Simulation summary

Within GGA-PBEsol, Cr2PtPdNi2 (P4/mmm, no. 123) (remark: not the ground state; doubtful) is found to have a lowest optical phonon at the zone centre (negative if imaginary) of 82.98 cm⁻¹.
Hf2Zr2C2SeS (P3m1, no. 156) (P3m1 ordering, 5% unlike pairs) was studied in rSCAN, where its computed band gap equals 0.00 eV.
CsPH (P1, no. 1) was studied in GGA-PBEsol, where its energy of formation equals -0.36 eV/atom.
WRu8 (I4/mmm, no. 139) was studied in GGA-PBEsol, where its density of states within about 0.2 eV of the Fermi level equals 1.061 states/eV per atom.